With r²SCAN, we obtain for Ca3(SeO4)(TeO3)2 (space group P21) an elastic stiffness C11 of 54.7 GPa, an elastic stiffness C12 of 21.8 GPa, an elastic stiffness C13 of 35.6 GPa, an elastic stiffness C22 of 114 GPa, an elastic stiffness C23 of 38.2 GPa and an elastic stiffness C33 of 99.7 GPa.
Calculations on MnFe3Te4 (space group Cm) with r2SCAN+U and HSE06 yield an elastic stiffness C44 of 15.3 GPa, an elastic stiffness C55 of 16.1 GPa, an elastic stiffness C66 of 8.0 GPa, an elastic stiffness C15 of -1.1 GPa, an elastic stiffness C25 of 0.2 GPa and an elastic stiffness C35 of -0.4 GPa.
With r2SCAN+U and HSE06, we obtain for CaGe2VO7 (space group C2) an elastic stiffness C44 of 49.2 GPa, an elastic stiffness C55 of 81.0 GPa, an elastic stiffness C66 of 60.9 GPa, an elastic stiffness C15 of 3.5 GPa, an elastic stiffness C25 of 32.3 GPa and an elastic stiffness C35 of 16.6 GPa.
With r²SCAN, we obtain for Na2BaSi2O6 (space group P21) an elastic stiffness C44 of 44.3 GPa, an elastic stiffness C55 of 18.9 GPa, an elastic stiffness C66 of 32.2 GPa, an elastic stiffness C15 of -1.1 GPa, an elastic stiffness C25 of -9.0 GPa and an elastic stiffness C35 of -0.9 GPa.
With r²SCAN, we obtain for Ca7NbSi4O17F (space group Pc) an elastic stiffness C46 of -2.2 GPa.
Calculations on MgBe2Se3 (space group Cc) with r²SCAN yield an elastic stiffness C44 of 35.1 GPa, an elastic stiffness C55 of 29.6 GPa, an elastic stiffness C66 of 38.8 GPa, an elastic stiffness C15 of 12.2 GPa, an elastic stiffness C25 of -9.4 GPa and an elastic stiffness C35 of -0.5 GPa.
With r²SCAN, we obtain for HoNiSb (space group F-43m) an elastic stiffness C11 of 213 GPa, an elastic stiffness C12 of 47.3 GPa and an elastic stiffness C44 of 55.3 GPa.
Calculations on ZnAl2S4 (space group I-42m) with r²SCAN yield an elastic stiffness C11 of 80.8 GPa, an elastic stiffness C12 of 51.5 GPa, an elastic stiffness C13 of 35.3 GPa, an elastic stiffness C33 of 76.5 GPa, an elastic stiffness C44 of 39.0 GPa and an elastic stiffness C66 of 57.3 GPa.
Calculations on ZnMnIn4S8 (space group Cm) with r2SCAN+rVV10 and PBEsol+U yield an elastic stiffness C46 of 2.4 GPa.
With r2SCAN+rVV10 and r2SCAN, we obtain for Au2SeS (space group Cm) an elastic stiffness C46 of 4.1 GPa.
Calculations on La3AlCrS7 (space group P21) with r2SCAN and PBEsol+U yield an elastic stiffness C46 of 0.2 GPa.
With r²SCAN, we obtain for Ag2MgSiSe3S (space group Cm) an elastic stiffness C44 of 17.8 GPa, an elastic stiffness C55 of 20.2 GPa, an elastic stiffness C66 of 9.9 GPa, an elastic stiffness C15 of -0.6 GPa, an elastic stiffness C25 of -0.7 GPa and an elastic stiffness C35 of -0.5 GPa.
Calculations on TaV2MoO6 (space group R3) with r2SCAN+U and HSE06 yield an elastic stiffness C11 of 261 GPa, an elastic stiffness C12 of 118 GPa, an elastic stiffness C13 of 158 GPa, an elastic stiffness C33 of 282 GPa, an elastic stiffness C44 of 118 GPa and an elastic stiffness C14 of -21.3 GPa.
With r²SCAN, we obtain for Na2ZnGe2S6 (space group Cc) an elastic stiffness C44 of 19.1 GPa, an elastic stiffness C55 of 9.3 GPa, an elastic stiffness C66 of 17.5 GPa, an elastic stiffness C15 of 4.8 GPa, an elastic stiffness C25 of 6.7 GPa and an elastic stiffness C35 of 4.0 GPa.
With r2SCAN+rVV10 and r2SCAN, we obtain for HgBeTe2 (space group I-42d) an elastic stiffness C11 of 76.0 GPa, an elastic stiffness C12 of 41.8 GPa, an elastic stiffness C13 of 40.7 GPa, an elastic stiffness C33 of 68.4 GPa, an elastic stiffness C44 of 32.1 GPa and an elastic stiffness C66 of 34.6 GPa.
Calculations on NiAlS2 (space group I212121) with r2SCAN+U and HSE06 yield an elastic stiffness C46 of 3.3 GPa.
With r²SCAN, we obtain for ScAlN2 (space group Pmc21) an elastic stiffness C11 of 291 GPa, an elastic stiffness C12 of 139 GPa, an elastic stiffness C13 of 126 GPa, an elastic stiffness C22 of 301 GPa, an elastic stiffness C23 of 155 GPa and an elastic stiffness C33 of 146 GPa.
With r²SCAN, we obtain for Na5Tm4Si4O16F (space group I-4) an elastic stiffness C16 of -9.4 GPa.
With r2SCAN+rVV10 and r2SCAN, we obtain for Ge2TeSe (space group R3m) an elastic stiffness C11 of 77.4 GPa, an elastic stiffness C12 of 31.0 GPa, an elastic stiffness C13 of 17.8 GPa, an elastic stiffness C33 of 28.8 GPa, an elastic stiffness C44 of 11.6 GPa and an elastic stiffness C14 of -3.4 GPa.
With r²SCAN, we obtain for Ag3P11 (space group Cm) an elastic stiffness C46 of 0.6 GPa.
With r²SCAN, we obtain for Ag3AuSe2 (space group R32) an elastic stiffness C11 of 64.8 GPa, an elastic stiffness C12 of 50.9 GPa, an elastic stiffness C13 of 48.3 GPa, an elastic stiffness C33 of 156 GPa, an elastic stiffness C44 of 4.9 GPa and an elastic stiffness C14 of -1.6 GPa.
Calculations on RhAsS (space group Pca21) with r²SCAN yield an elastic stiffness C44 of 83.2 GPa, an elastic stiffness C55 of 81.6 GPa and an elastic stiffness C66 of 83.7 GPa.
With r²SCAN, we obtain for MoO3 (space group Pna21) an elastic stiffness C44 of 58.5 GPa, an elastic stiffness C55 of 41.1 GPa and an elastic stiffness C66 of 28.3 GPa.
Calculations on CdC2H3PO3·H2O (space group Pmn21) with r2SCAN+rVV10 and r2SCAN yield an elastic stiffness C11 of 62.2 GPa, an elastic stiffness C12 of 3.0 GPa, an elastic stiffness C13 of 14.4 GPa, an elastic stiffness C22 of 24.4 GPa, an elastic stiffness C23 of 6.5 GPa and an elastic stiffness C33 of 73.6 GPa.
With r2SCAN+rVV10 and r2SCAN, we obtain for BaAg2GeSe2S2 (space group C2) an elastic stiffness C11 of 55.7 GPa, an elastic stiffness C12 of 37.1 GPa, an elastic stiffness C13 of 23.3 GPa, an elastic stiffness C22 of 102 GPa, an elastic stiffness C23 of 42.5 GPa and an elastic stiffness C33 of 58.1 GPa.
With r²SCAN, we obtain for V4Co5As5 (space group I-4) an elastic stiffness C16 of -9.7 GPa.
With r²SCAN, we obtain for Zn4P6N12Se (space group I-43m) an elastic stiffness C11 of 254 GPa, an elastic stiffness C12 of 122 GPa and an elastic stiffness C44 of 102 GPa.
With r²SCAN, we obtain for BaSrGeO4 (space group P212121) an elastic stiffness C44 of 39.0 GPa, an elastic stiffness C55 of 47.6 GPa and an elastic stiffness C66 of 33.1 GPa.
Calculations on GaAlS3 (space group Cmc21) with r2SCAN+rVV10 and r2SCAN yield an elastic stiffness C11 of 145 GPa, an elastic stiffness C12 of 19.3 GPa, an elastic stiffness C13 of 37.9 GPa, an elastic stiffness C22 of 44.0 GPa, an elastic stiffness C23 of 8.2 GPa and an elastic stiffness C33 of 184 GPa.
Calculations on AlPO4 (space group P21) with r²SCAN yield an elastic stiffness C46 of -1.5 GPa.
With r²SCAN, we obtain for Y2TeO6 (space group P212121) an elastic stiffness C11 of 245 GPa, an elastic stiffness C12 of 102 GPa, an elastic stiffness C13 of 106 GPa, an elastic stiffness C22 of 230 GPa, an elastic stiffness C23 of 85.9 GPa and an elastic stiffness C33 of 220 GPa.
Calculations on In3AsSe3 (space group Cm) with r2SCAN+rVV10 and r2SCAN yield an elastic stiffness C46 of 4.5 GPa.